DFT results

When InAu2Pd (F-43m) is calculated with optB86b-vdW, the density of states within about 0.2 eV of the Fermi level is 0.331 states/eV per atom, the mean Fermi velocity is 11.44 10⁵ m/s and the energy relative to the P4/mmm structure is 29.45 meV/atom.
We ran r2SCAN+D3(BJ) on Al2RhIr (Cmme) and found that its energy of formation is -0.8 eV per atom.
We ran PBEsol+DMFT on Ni3Ba2S5 (Cmmm) and found that its calculated band gap is 0.0 eV.
When Tl2Ga2Se3Te (R3m) (+1.6% biaxial strain in the (0001) plane) is calculated with r2SCAN+D3(BJ)-ATM, the energy relative to the unstrained cell is 3.664 meV/atom and the mean in-plane stress, positive in tension is 1.215 GPa.
When W2SSe3 (P3m1) is calculated with vdW-DF2, the volume is 23 Å³ per atom.
When MgCd3Zn2Se6 (P3m1) (+1.6% biaxial strain in the (11-20) plane) is calculated with GGA-PBEsol, the energy relative to the unstrained cell is 3.425 meV/atom and the mean in-plane stress, positive in tension is 1.340 GPa.
When GaZn2Sc3 (P-3m1) (biaxially strained by +0.8% in the (0001) plane) is calculated with HSEsol+SOC, the volume is 18 Å³ per atom.
We ran PET-OMAD-S (machine-learned potential) on AgCuSrGeS3Se (P1) (at a pressure of 4 GPa) (remark: without LO-TO splitting) and found that its top optical phonon is 401 cm⁻¹.
When TiRhAg2 (I4/mmm) is calculated with MACE-MPA-0 (machine-learned potential), the bulk modulus is 139 GPa.
We ran GGA-PBEsol on AuAg2MnS4 (I-42m) (biaxially strained by -0.5% in the (001) plane) and found that its volume is 20 Å³ per atom.
When YGa3 (Pm-3m) is calculated with vdW-DF3-opt2, the volume is 19 Å³ per atom.
When RhCdTlI6 (P312) is calculated with HSE (remark: without LO-TO splitting), the top optical phonon is 206 cm⁻¹.
When AuNCO (Cmcm) is calculated with r2SCAN+D3(BJ), the volume is 15 Å³ per atom.
When AlYGe (P-6m2) is calculated with LDA (VWN), the density of states within about 0.2 eV of the Fermi level is 0.215 states/eV per atom and the mean Fermi velocity is 4.018 10⁵ m/s.
When SnCaNa2Br6 (R3) is calculated with r2SCAN+SOC (remark: doubtful), the mean electron mass is 1.74 electron masses.
We ran r²SCAN on PdRb2OSe (Imm2) (strained +3.6% in shear between [010] and [001]) and found that its energy relative to the unstrained cell is 0.595 meV/atom and its shear stress is 0.218 GPa.
We ran GGA-PBEsol on Sn2Mg2GeO8 (C2) and found that its lowest optical phonon at the zone centre (negative if imaginary) is 131.3 cm⁻¹, its mean electronic relative permittivity is 3.725 and its long-wavelength refractive index (mean over directions) is 1.930.
When Ru4LuYGe2Si2 (Amm2) is calculated with GGA-PBEsol, the volume is 17 Å³ per atom.
When NaO2Cl (C2/c) (uniaxially strained by +0.5% along [001]) is calculated with GGA-PBEsol, the volume is 15 Å³ per atom.
When BaCa2S3 (Immm) is calculated with PET-OMat-S (machine-learned potential) (remark: without LO-TO splitting), the top optical phonon is 294 cm⁻¹.
When InRu2Ta (Fm-3m) is calculated with GGA-PBEsol, the energy of formation is -0.3 eV per atom.
We ran PET-MAD-S 1.6 (machine-learned potential) on Zn2Pd3CdMg2 (Immm) and found that its volume is 16 Å³ per atom.
We ran HSE06+D3(BJ) on In4Se3S (R3m) and found that its lowest optical phonon at the zone centre (negative if imaginary) is 22.92 cm⁻¹.
We ran r²SCAN on GaIn3TeSeS2 (Pm) and found that its mean electronic relative permittivity is 9.586 and its long-wavelength refractive index (mean over directions) is 3.096.